{"compound": "surface reaction Al(C2H5)3Cl(ads) + NiCl(ads) → Al(C2H5)2Cl(ads) + Ni(C2H5)Cl(ads) on Al-terminated NiAl(100)", "method": "harmonic transition-state theory on RPBE//rev-vdW-DF2", "remark": "the saddle is only one stage's, and another may be higher; DFT didn't follow the whole path", "log10 of the forward rate constant in s⁻¹ (200 °C, per site at unit coverages)": 4.4, "log10 of the forward rate constant in s⁻¹ (300 °C, per site at unit coverages)": 5.8, "log10 of the forward rate constant in s⁻¹ (400 °C, per site at unit coverages)": 6.8, "log10 of the backward rate constant in s⁻¹ (300 °C, per site at unit coverages)": 1.5}
{"compound": "Ga interstitial at the a-SiO2/a-InGaZnO4 interface, structural model 2", "system": "2.3 Å into the amorphous SiO2 from interface 2, bonded to 4 O at charge +3, bonded to 1 O at charge +1, Fermi level at the VBM of amorphous InGaZnO4, against α-Ga", "method": "HSE06", "remark": "one site in one model; its depth differs with its charge; a hybrid's energy for a metal is a doubtful reference; not checked against measurements", "formation energy (charge +2) [eV]": -3.96}
{"compound": "SiO2(101) surface in the α-cristobalite phase with a silanol number of 4.9 OH/nm² (single silanols)", "system": "etch step (*NH)2(*O)SiF + HF(g) + HF(g) → (*NH)2SiF2 + *OH + HF(g) (HF breaking the Si-O back bond, with a second HF as the proton's relay; NH in place of two of the site's O neighbours), 1.63 nm² supercell", "method": "HSE06-D3(BJ)//r²SCAN+rVV10", "calculated gap of the thin slab with its surface states (before the step) [eV]": 6.76, "highest occupied level of the slab (before the step, relative to vacuum) [eV]": -8.11, "lowest unoccupied level of the slab (before the step, relative to vacuum) [eV]": -1.35, "calculated gap of the thin slab with its surface states (after the step, with any gaseous product gone) [eV]": 6.61, "highest occupied level of the slab (after the step, with any gaseous product gone, relative to vacuum) [eV]": -7.92, "lowest unoccupied level of the slab (after the step, with any gaseous product gone, relative to vacuum) [eV]": -1.31}
{"compound": "gaseous Ti(OH)4", "system": "name: tetrahydroxotitanium", "method": "binary-encounter-Bethe (BEB) theory on G0W0 levels//ωB97X-D3(BJ)", "remark": "not checked against measurements", "total electron-impact ionization cross section at 100 eV [Å²]": 11.9, "total electron-impact ionization cross section at 200 eV [Å²]": 10.2, "total electron-impact ionization cross section at 500 eV [Å²]": 6.40, "total electron-impact ionization cross section at 1000 eV [Å²]": 3.98}
{"compound": "Sn(NMe2)4 adsorbed on hydroxylated wurtzite ZnO(0001), with 5.6 bridging OH per nm²", "system": "not dissociated, surface concentration 0.92E14 cm-2", "method": "RPBE-D3//r²SCAN+rVV10", "remark": "not checked against measurements; the slab has an unscreened polarization field; a bond of the surface opens", "adsorption energy (negative if bound) [eV]": -2.76}
{"compound": "clean monoclinic HfO2(-111) surface", "system": "etch step *OH + *OH → *O + H2O(g) (H2O forming from OH and a neighbouring OH; once the site has reacted with 2 HF), surface unit cell of 1.31 nm²", "method": "r²SCAN+rVV10", "remark": "other bonds change too; the initial surface may have a lower form; the reference surface relaxed to a lower form", "zero-point correction to the reaction energy (to the separated products) [eV]": -0.12}
{"compound": "bulk GaAs (F-43m) in which Sb substitutes for 6.25% of the As (N_Sb = 1.4×10²¹ cm⁻³)", "system": "periodically repeated neutral dopants, lattice constants fixed at the undoped r2SCAN values, no SOC", "method": "TASK on r²SCAN geometries", "remark": "not checked against measurements", "energy of the conduction valley at L relative to the band edge (undoped host) [eV]": 0.340, "change on doping in the energy of the conduction valley at L relative to the band edge [eV]": -0.041}
{"compound": "surface reaction CH3CH2I_ads → C2H5_ads + I_ads on Ru(0001) with 9.8 × 10¹⁴ cm⁻² of preadsorbed CO", "system": "1.02 nm² surface supercell", "method": "RPBE//rev-vdW-DF2", "reverse activation barrier from the separately adsorbed products [eV]": 0.99, "energy of the transition state less that on the clean surface, both relative to the gas [eV]": 1.60}
{"compound": "wurtzite aluminum nitride", "system": "Ti_Al-Si_Al associate, charge -1, spin 3/2, about C1 symmetry, nucleus: Al with 4 N at 1.82 to 1.91 Å, 3.32 Å from the atom with the most spin", "method": "r²SCAN on HSE06 geometries", "remark": "the isotropic part lacks core polarization", "isotropic ²⁷Al hyperfine coupling a [MHz]": 9.60, "axial ²⁷Al hyperfine coupling b (A∥ = a + 2b) [MHz]": 0.42}
{"compound": "thermal ALD of Cu on Cu(111) from Cu(hfac)2, then O3, then H2", "system": "doses: 10 Pa for 2 s then 100 Pa for 10 s then 100 Pa for 10 s, with 5 s purges, hfac: hexafluoroacetylacetonate", "method": "a mean-field microkinetic model on rev-vdW-DF2 (worse than guessing on published processes)", "remark": "this model missed its lab check; the precursor already loosens a ligand as it lands; the model has no sink for the precursor's carbon, so any that stays limits growth; saturation is unsure, as dense layers rebuild the surface; self-limited growth, with solid C favoured", "net Cu growth per cycle (200 °C) [atoms/nm²]": 0.91, "net Cu growth per cycle (300 °C) [atoms/nm²]": 2.3}
{"compound": "the reaction CH3CH(CH3)OH* → CH3C(CH3)OH* + H* on Ir(111) precovered with 1.9 (Cp) per nm²", "system": "1.61 nm² cell", "method": "r²SCAN+rVV10//rev-vdW-DF2", "remark": "the same calculation in rev-vdW-DF2 missed its lab check on clean surfaces' barriers; the layer has a lower arrangement that the search missed; it binds differently on the clean surface; the clean surface's cell may differ in width", "energy of the transition state less that on the clean surface, both relative to the gas [eV]": 0.16}
{"compound": "the reaction HCOOH* → HCO* + OH* on Rh(211) precovered with 1.7 acac per nm²", "system": "1.78 nm² cell, acac: acetylacetonate", "method": "optB88-vdW//rev-vdW-DF2", "remark": "not checked against measurements", "reaction energy (each species adsorbed separately) [eV]": -0.58}